We ran binary-encounter-Bethe (BEB) theory on G0W0 levels//ωB97X-D3(BJ) on gaseous BMe2(OEt) (name: ethoxydimethylborane) (remark: not checked against measurements) and found that its ionization rate constant Kiz for Maxwellian electrons at Te = 2 eV is 2.1e-16 m³/s, its ionization rate constant Kiz for Maxwellian electrons at Te = 3 eV is 2.2e-15 m³/s, its ionization rate constant Kiz for Maxwellian electrons at Te = 5 eV is 1.7e-14 m³/s and its ionization rate constant Kiz for Maxwellian electrons at Te = 10 eV is 1e-13 m³/s.
We ran RPBE ΔSCF on r2SCAN+rVV10 geometries on a surface Pt atom (bonded to 2 H and 9 Pt; 0.1 Å above the adsorbate-free surface's top heavy atom) beside the adsorbed product of the step H2 → H* + H* (H2 dissociates at a bond to H) on bare (111)-oriented platinum surface (surface concentration Γ = 0.94 nm⁻²) (remark: the program warned about the relaxation's electronic state; the product may have lower forms) and found that its Pt 4f7/2 binding energy (referenced to the Fermi level, calibrated to one measured line) is 70.96 eV and its Pt 4f7/2 binding energy shift relative to the substrate peak is -0.10 eV.
When an O atom (neighbours Ga at 1.84 Å (which has 4 O), Zn at 2.02 Å (4 O), In at 2.03 Å (4 O); 3.01 Å from the defect) at an O vacancy (charge 0; the missing O was bonded to 1 In and 2 Zn; nearest metals Zn at 1.7 Å, Zn at 1.7 Å, In at 2.5 Å, Ga at 3.6 Å and Zn at 3.6 Å) in InGaZnO4 quenched into the amorphous state at 270 K ps⁻¹ (convolved with a 1 eV broadening function, energies calibrated on the observed peak of ZnO) is calculated with LAK with a full core hole on r2SCAN geometries (remark: such values missed their lab check; a learned potential made the glass), the E_peak (O K-edge XAS, peak 5 of 5) is 545.6 eV.
We ran harmonic transition-state theory on rev-vdW-DF2 on the reaction Mo(N(CH3)2)4* → Mo(CH3NCH2)(N(CH3)2)3* + H* on Mo(110) precovered with 9.1 NH per nm² (1.75 nm² cell) (remark: this method missed its lab check on clean surfaces' barriers; the layer rearranges into a higher form than its reference, and a lower one may exist; the layer has a lower arrangement that the search missed; may be too fast, as any rise to the separated fragments isn't counted) and found that its log₁₀ of the forward rate constant kf (s⁻¹) at 200 °C is 9.1, its log₁₀ of the forward rate constant kf (s⁻¹) at 300 °C is 9.7 and its log₁₀ of the forward rate constant kf (s⁻¹) at 400 °C is 10.2.
When an O atom (bonded to 3 Ga; 2.63 Å from the defect) at an O vacancy holding one H (charge -1; as H on metal; the missing O was bonded to 2 In and 2 Ga; nearest metals In at 1.8 Å, Ga at 2.0 Å, In at 2.1 Å, Ga at 2.5 Å and Ga at 3.7 Å) in amorphous oxide of In and Ga in the atomic ratio 1:2 is calculated with LAK on r2SCAN geometries (remark: such values missed their lab check; a learned potential made the glass; metals trap two of the electrons, and in HSE06 such forms are almost never as stable as charge +1), the electric quadrupole coupling constant C_Q of the O-17 nucleus is 5.92 MHz.
When the reaction Cu(iPr-amd)* + H* → Cu* + HiPr-amd* on Al-terminated θ-CuAl2(001) precovered with 16.4 H per nm² (1.83 nm² cell, HiPr-amd: N,N'-diisopropylacetamidine, iPr-amd: N,N'-diisopropylacetamidinate) is calculated with optB88-vdW//rev-vdW-DF2 (remark: the same calculation in rev-vdW-DF2 missed its lab check on clean surfaces' barriers; the surface itself rearranges; the layer rearranges into a higher form than its reference, and a lower one may exist; the barrier may be too high, as the path starts above the reactants' lowest state; may include a further rebuilding of the surface; the barrier may be too low, as DFT didn't follow the whole path), the ETS − EIS, with the reactants adsorbed separately as the initial state is 2.54 eV.
We ran transition-state theory on rev-vdW-DF2//r2SCAN+rVV10 on the etch step (*O)3SiF + H2O(g) → (*O)2SiF(OH) + *OH (H2O breaking the Si-O back bond; once the site has reacted with 1 HF) on bare α-quartz SiO2(0001) reconstructed into surface Si–O–Si bridges (1.44 nm² surface cell) (remark: r2SCAN+rVV10 missed its lab check on barriers) and found that its decadic logarithm of the barrier-crossing frequency per vacant site in s⁻¹ from the gas at 1 Torr and 25 °C is -13.3, its decadic logarithm of the barrier-crossing frequency per vacant site in s⁻¹ from the gas at 1 Torr and 250 °C is -6.7, its decadic logarithm of the barrier-crossing frequency per vacant site in s⁻¹ from the gas at 1 Torr and 600 °C is -3.1, its log10 of the forward rate constant (s⁻¹) at 25 °C, starting from the adsorbed reactant is -7.4 and its log10 of the forward rate constant (s⁻¹) at 250 °C, starting from the adsorbed reactant is 0.5.
When a Ca–Zn defect pair (Ca_{Ga}–Zn_{Ga}) in α-gallium nitride (charge -1, spin 1/2, about Cs symmetry, nucleus: N with 4 Ga at 1.93 to 1.96 Å, 2.9 Å from the atom with the most spin, mean of 2 alike) is calculated with r2SCAN on HSE06 geometries, the e²Qq/h (¹⁴N) is 0.24 MHz and the spin-up minus spin-down electron count in the atom's Voronoi cell is 0.044 electrons.
We ran r2SCAN with half a core hole on an O atom (of a hydroxyl; neighbours Ga at 1.93 Å (which has 5 O), Ga at 1.93 Å (4 O); H at 0.970 Å; 0.97 Å from the defect) at interstitial H (charge +1; as a hydroxyl; nearest metals Ga at 2.5 Å, Ga at 2.5 Å, Zn at 2.9 Å, In at 3.0 Å and In at 4.0 Å) in a-In–Ga–Zn–O with cation ratio In:Ga:Zn = 1:2:1 (convolved with a 1 eV broadening function, energies calibrated on the observed peak of ZnO) (remark: such values missed their lab check; a learned potential made the glass; includes a lasting rearrangement of the glass) and found that its E_onset (O K-edge, σ = 0.25 Mb) is 534.68 eV, its intensity-weighted mean energy of the O K-edge absorption (528–548 eV) is 540.25 eV and its O K-edge NEXAFS peak energy (sole peak) is 539.5 eV.
We ran r2SCAN on r2SCAN+rVV10 geometries on a Zr atom (in C8H25N4Zr; bonded to 4 N, and to O of the surface) of reacted Zr(NMe2)4 (turned into C8H25N4Zr (with H from the slab, on O)) on (0001)-oriented β-Si3N4 with surface concentrations of 6.0 × 10¹⁴ OH/cm² and 6.0 × 10¹⁴ NH/cm² (surface concentration Γ = 0.67 nm⁻²) (remark: the surface is metastable, as it has a lower form; other products may be lower) and found that its Bader charge on Zr in the ground state is 2.41 e, its Bader charge of Zr with the core hole (hole charge included) is 2.32 e and its gain in QTAIM electron population of the adsorbate due to the core hole (exaggerates the charge transfer) is 0.16.
When an O atom (bonded to 1 Ga and 2 Zn at 1.82 to 2.04 Å) in amorphous oxide of Ga and Zn in the atomic ratio 1:1 (defect-free quenched configuration #7) is calculated with r2SCAN with semicore states (remark: such values missed their lab check; a learned potential made the glass), the electric quadrupole coupling constant C_Q of the O-17 nucleus is 5.26 MHz.
We ran ωB97M-V//r2SCAN+rVV10 on the reaction SiH2(g) → SiH2* (addition to dangling bonds; the Si atom bridges the two sites) at two neighbouring top atoms (bare C and bare C) on otherwise H-terminated diamond (111) surface (0.88 nm² surface cell) (remark: r2SCAN+rVV10 missed its lab check on barriers; a lower path may exist; a spin crossing wasn't calculated) and found that its activation energy with respect to the adsorbed reactant is 0.11 eV and its reverse barrier is 1.84 eV.
When Cd on Ga's site next to Zn on Ga's site in zinc-blende GaP [F-43m] (charge -1, spin 1/2, about Cs symmetry, nucleus: Cd with 4 P at 2.48 to 2.55 Å, part of the defect, 2.55 Å from the atom with the most spin) is calculated with r2SCAN on HSE06 geometries (remark: the isotropic part lacks core polarization), the ¹¹¹Cd isotropic hyperfine coupling constant is 101 MHz and the axial hyperfine parameter b of ¹¹¹Cd (defined by A∥ = a + 2b) is -28.1 MHz.
We ran HSE06 ΔSCF on r2SCAN+rVV10 geometries on a surface Al atom (bonded to 6 O; 0.7 Å below the adsorbate-free surface's top heavy atom) beside reacted SiMe2Cl2 (split into C2H6ClSi (on O) and Cl (on Al)) on bare α-Al2O3(0001) (coverage 0.73 per nm²) (remark: its lab check passed, but had no case like this; other products may be lower) and found that its Al 2p3/2 binding energy shift relative to the substrate peak is 0.07 eV.
We ran CCSD(T) with measured sublimation enthalpies and rev-vdW-DF2's formation energy of the solid on the reaction 2 PtF6(g) + SiH2I2(g) → Pt2Si(s) + 6 F2(g) + H2(g) + I2(g) and found that its reaction enthalpy ΔH at T = 298 K is 10.39 eV.
We ran PBE0-D3(BJ)/SMD//B3LYP-D4 on the oxidative attack of peroxyacetic acid on the Si-C bond of Si(OSiH3)2(OH)-CH3 (a low-k organosilicate cluster model) in aqueous solution (stepwise oxidative pathway, 1 M etchant, 3 added explicit waters) (remark: this method missed its lab check) and found that its Gibbs energy change ΔG for forming the prereaction complex from the separated reactants at 25 °C is 18.9 kJ mol⁻¹, its G(TS1) − ΣG(isolated reactants) at 25 °C (Si–O bond formation and 3 H transfers) is 101.1 kJ mol⁻¹, its G_rel of the intermediate (adduct, 25 °C, separated reactants as reference) is 77.5 kJ mol⁻¹, its Gibbs energy of the second transition state relative to the separated reactants (C-O forms, Si-C breaks, O-O breaks and 3 H transfers, 25 °C) is 139.3 kJ/mol and its Gibbs energy ΔG of the post-reactive complex relative to the reactants at infinite separation (25 °C) is -311.5 kJ mol⁻¹.